First-principles data

Formula  Space group  Method  Bulk modulus [GPa]
barium vanadium oxide (BaV6O16)  P-1  r2SCAN+U  43